Crystal & Case & Theory & Remark & Result \\
\hline
interstitial O near the a-HfO2/a-InGaZn4O7 interface & distance to interface 1 = 1.9 Å, in a-HfO2, local coordination 2 Hf + 1 O at q = +2, 4 Hf at q = -2 & r²SCAN & one site in one model; the glass itself may hold the carrier; the same calculation in HSE06 missed its lab check & +1/0 trap level above the valence band edge of amorphous InGaZn4O7 0.27 eV; 0/-2 trap level above the valence band edge of amorphous InGaZn4O7 0.85 eV \\
O-vacancy defect with H and F added, near the a-Al2O3/a-InGaZn4O7 heterointerface & at a depth of 0.2 Å in amorphous Al2O3 from interface 1 & TASK & one site in one model; the same calculation in HSE06 missed its lab check & +2/0 trap level above the valence band edge of amorphous InGaZn4O7 1.94 eV \\